- Ag2Co2SnS5 (space group C2): DFT (r2SCAN) ΔE$_f$ -0.4 eV per atom
- Cu2GaSe2I (space group I-4m2): hybrid DFT (HSE06) calculated direct band gap 1.11 eV
- tetragonal Ca$_4$LaMg$_4$In intermetallic (space group P4/m): DFT (r2SCAN) crystal density 2.77 g cm⁻³, cohesive energy (E$_{coh}$) 2.35 eV per atom, D(E$_F$) 0.707 per eV per atom
- triclinic Co$_2$O(PO$_4$) (space group P-1): r2SCAN+U ΔE$_f$ -1.8 eV per atom
- triclinic PSOF$_7$ (space group P-1), ISPIN = 1: r2SCAN+D4 mean atomic volume 15 Å³ per atom
- trigonal hafnium manganese antimonide HfMnSb$_2$ (space group P-3m1), transition: Curie: PBE linear response, Monte Carlo Curie point from linear-response theory 260 K
- triclinic strontium lanthanum hafnium oxide Sr$_3$La$_2$Hf$_3$O$_{12}$ (space group P1): r2SCAN+rVV10 mean atomic volume 14 Å³ per atom
- monoclinic NaInCr$_2$O$_8$·2H$_2$O (space group C2/m): DFT (r2SCAN) magnetic moment per atom 0.0 μB/atom
- hexagonal cesium niobium molybdenum sulfide CsNbMo$_2$S$_6$ (space group P-6): r2SCAN+rVV10 elastic shear modulus 18 GPa, E-modulus 44 GPa
- monoclinic potassium chromium tin oxide KCrSn$_2$O$_6$ (space group Pm): r2SCAN+U ΔE$_f$ -2.0 eV per atom
- tetragonal barium chromium oxide BaCrO$_3$ (space group I4/mcm): DFT (r2SCAN) crystal density 6.56 g cm⁻³, energy relative to competing phases 111 meV/atom, cohesive energy (E$_{coh}$) 5.39 eV per atom
- orthorhombic TlAtF$_6$ (space group Cmme): DFT (r2SCAN) mean atomic volume 17 Å³ per atom